{"compound": "NaPt₂Se₃", "space_group": "P6₃mc", "method": "HSE06 hybrid DFT", "BTE-calculated κ_latt in the direction of easiest heat flow at 300 K (DFT-HSE06) [W/(m·K)]": 3.41}
{"compound": "HfZrS6", "space_group": "Pm", "system": "temperature: 300", "method": "HSE06+D3", "BTE-calculated κ_latt in the direction of easiest heat flow at 300 K (DFT-HSE06) [W/(m·K)]": 23.63, "average lattice thermal conductivity without isotope scattering at 300 K from the Boltzmann transport equation using HSE06 [W/(m·K)]": 13.01, "Γ_4ph/Γ_total of heat-carrying modes (300 K, BTE, HSE06) [%]": 8.9, "mean free path above which phonons carry half of the heat at 300 K (Boltzmann transport, HSE06) [nm]": 70.4, "HSE06 lattice thermal conductivity in the a direction at 300 K from the phonon BTE [W/(m·K)]": 12.63, "κL along b at 300 K (BTE, HSE06) [W/(m·K)]": 23.63}
{"compound": "α-B₂O₃", "space_group": "P3₁21", "system": "temperature: 300", "method": "HSE06 hybrid DFT", "BTE-calculated κ_latt in the direction of easiest heat flow at 300 K (DFT-HSE06) [W/(m·K)]": 8.63, "average lattice thermal conductivity without isotope scattering at 300 K from the Boltzmann transport equation using HSE06 [W/(m·K)]": 7.13, "Γ_4ph/Γ_total of heat-carrying modes (300 K, BTE, HSE06) [%]": 15.7, "mean free path above which phonons carry half of the heat at 300 K (Boltzmann transport, HSE06) [nm]": 8.2, "HSE06 lattice thermal conductivity in the a direction at 300 K from the phonon BTE [W/(m·K)]": 8.63, "κL along b at 300 K (BTE, HSE06) [W/(m·K)]": 8.63, "measured": "B2O3 (amorphous): thermal conductivity 0.58 W/(m K) (300 K)"}
{"compound": "spinel Sn₃N₄", "system": "temperature: 300", "method": "HSE06 hybrid DFT", "BTE-calculated κ_latt in the direction of easiest heat flow at 300 K (DFT-HSE06) [W/(m·K)]": 45.16, "average lattice thermal conductivity without isotope scattering at 300 K from the Boltzmann transport equation using HSE06 [W/(m·K)]": 48.12, "Γ_4ph/Γ_total of heat-carrying modes (300 K, BTE, HSE06) [%]": 2.3, "mean free path above which phonons carry half of the heat at 300 K (Boltzmann transport, HSE06) [nm]": 352.7, "HSE06 lattice thermal conductivity in the a direction at 300 K from the phonon BTE [W/(m·K)]": 45.16, "κL along b at 300 K (BTE, HSE06) [W/(m·K)]": 45.16}